Simulation summary

## triclinic Zn<sub>4</sub>SnGeSi<sub>2</sub>N<sub>8</sub> (P1, No. 1)
vdW-DF-cx results
average electron effective mass: 0.22 m_0

## Sn<sub>2</sub>NBr, nanosheet
WC results
E<sub>vac</sub> − E<sub>CBM</sub>: 4.92 eV